DFT results

Task: estimate the PET-MAD-S 1.6+D3(BJ) (machine-learned potential) result for Bi3SbSe6 (R3m).
Answer: formation energy per atom -0.4 eV atom⁻¹

Q: What does LDA give for YNbSe4 (P-6m2)?
A: The formation energy per atom is -0.9 eV atom⁻¹.

Task: estimate the PBEsol result for YSc3Ga3N7 (R3m).
Answer: formation energy per atom -1.2 eV atom⁻¹

Q: What does AM05 give for TiMo3CN3 (P3m1) (remark: doubtful: it includes the strain energy of another functional's geometry)?
A: The formation energy per atom is -0.7 eV atom⁻¹.

Q: What does PBEsol give for SrPbZr2O6 (P4/mmm) (remark: doubtful: it includes the strain energy of another functional's geometry)?
A: The formation energy per atom is -2.9 eV atom⁻¹.

Task: estimate the r²SCAN result for YScGaN3 (P3m1).
Answer: formation energy per atom -1.4 eV atom⁻¹

Q: What does AM05 give for Rb2PbCdBr6 (P4/mmm)?
A: The formation energy per atom is -1.3 eV atom⁻¹.

Q: What does PBEsol give for MoSnO4 (Cmmm) (remark: doubtful: it includes the strain energy of another functional's geometry)?
A: The formation energy per atom is -1.7 eV atom⁻¹.

Q: What does PET-OMat-S (machine-learned potential) give for Na4Cr4PAs3 (Pmm2)?
A: The formation energy per atom is -0.3 eV atom⁻¹.

Task: estimate the PBEsol result for Mg3Cd3SeTe5 (P3m1).
Answer: formation energy per atom -0.6 eV atom⁻¹

Task: estimate the PBE result for ZrW2TaSi8 (C222).
Answer: formation energy per atom -0.3 eV atom⁻¹

Task: estimate the PBE result for TaZr2NbO8 (P-4m2) (remark: doubtful: it includes the strain energy of another functional's geometry).
Answer: formation energy per atom -2.8 eV atom⁻¹

Q: What does PBE give for tantalum(IV) carbide (P3m1)?
A: The formation energy per atom is -0.1 eV atom⁻¹.
As measured, TaC (Fm-3m) has a formation enthalpy of -0.736 eV/atom (298 K).

Task: estimate the SCAN result for Si3C2Ge (P3m1) (remark: doubtful: it includes the strain energy of another functional's geometry).
Answer: formation energy per atom 0.2 eV atom⁻¹

Q: What does r2SCAN+D3(BJ) give for SnGeSe4 (P-3m1)?
A: The formation energy per atom is -0.3 eV atom⁻¹.

Task: estimate the PBE result for Ho5CoPb3 (P63/mcm).
Answer: formation energy per atom -0.5 eV atom⁻¹